DFT results

[transition-state theory on r2SCAN+rVV10 (no better than guessing on published processes)] bare Cu(111) versus 4H-SiC(0001), with one OH on each top Si atom, initial uptake of (cyclopentadienyl)tris(dimethylamido)hafnium with no inhibitor, at 10 Pa precursor (remark: this method missed its lab check on sticking probabilities; first steps on ideal surfaces, not a film's selectivity; this approach missed its lab check on selectivity; uptake on Cu(111) may be too high; uptake on hydroxylated SiC may be too high): log10 of the uptake rate on Cu(111) over that on hydroxylated SiC (150 °C) = 1.4, log10 of the uptake rate on Cu(111) over that on hydroxylated SiC (250 °C) = 2.5, log10 of the uptake rate on Cu(111) over that on hydroxylated SiC (350 °C) = 2.6